DFT results

r²SCAN predicts that Y3TaSe7 (yttrium tantalum selenide) in No. 63 has an average volume per atom of 27 Å^3/atom. MACE-MPA-0 (machine-learned potential) gives SnSiSe3 in No. 148 an average volume per atom of 25 Å^3/atom. HSE06 predicts that In2Ga2PSb3 in No. 156 (-0.8% uniaxial strain along [0001]) has an average volume per atom of 30 Å^3/atom. PBEsol gives CdHg4SeTe4 in No. 160 (+3% biaxial strain in the (11-20) plane) an average volume per atom of 34 Å^3/atom. LDA predicts that ordered AlP0.4As0.6 in No. 119 has an average volume per atom of 21 Å^3/atom. PBEsol+U gives Li4AuNI2 in No. 71 an average volume per atom of 21 Å^3/atom. HSE06 predicts that Hg2Zn3SSe4 in No. 160 (+1.2% biaxial strain in the (11-20) plane) has an average volume per atom of 25 Å^3/atom. HSE06 predicts that ordered Cd0.6Zn0.4Te in No. 160 has an average volume per atom of 33 Å^3/atom. BEEF-vdW predicts that the Sc-Zr-Cu-Ga compound ScZrCu2Ga2 in No. 187 has an average volume per atom of 17 Å^3/atom. r²SCAN gives LaCoC2 (lanthanum cobalt carbide) in No. 38 an average volume per atom of 14 Å^3/atom. r²SCAN predicts that InAl3AsP3 in No. 38 has an average volume per atom of 22 Å^3/atom. rev-vdW-DF2 predicts that As4Se3 in No. 166 has an average volume per atom of 23 Å^3/atom.